We ran r²SCAN+U on CsRb2MoF6 [P21/c, monoclinic] and found that its electric field gradient (EFG) Vzz at cesium nuclei is -8.04 ×10²¹ V/m², its Cs quadrupolar asymmetry parameter ηQ is 0.40, its magnitude of the Cs quadrupole coupling constant is 0.667 MHz, its highest Cs NQR frequency is 0.140 MHz, its electric field gradient (EFG) Vzz at rubidium nuclei is 3.47 ×10²¹ V/m² and its Rb quadrupolar asymmetry parameter ηQ is 0.94.
When Cr6GaAs [R-3, rhombohedral] is calculated with r2SCAN, the formation energy from the elements is 0.0 eV/atom.
When Na2Cu2TeSe [P-6m2, hexagonal] is calculated with r2SCAN, the mean Na Bader volume is 9.7 Å^3, the mean Cu Bader volume is 19.1 Å^3, the mean Te Bader volume is 39.4 Å^3 and the mean Se Bader volume is 34.6 Å^3.
When Sr3Mg2Sn4 [C2/m] is calculated with r2SCAN, the 4d-projected local density of states at the Fermi level per eV per strontium atom is 0.20, the 5s-projected local density of states at the Fermi level per eV per tin atom is 0.030 and the 5p-projected local density of states at the Fermi level per eV per tin atom is 0.24.